Calculated properties

## tetragonal Al₂NP (P4̄m2)
DFT-r2SCAN results
static dielectric constant ε0: 11

## tetragonal Li₂TlBiO₄ (I4̄2m)
DFT-r2SCAN results
static dielectric constant ε0: 23